Simulation summary

When Zn-site Mg in cubic ZnSe (neutral charge state) is calculated with DFT-PBEsol, the shortest Mg–Se distance around Mg (×4) is 2.53 Å and the k<sub>stretch</sub>(Mg–Se) for the 4 nearest Se atoms is 4.4 eV/Å².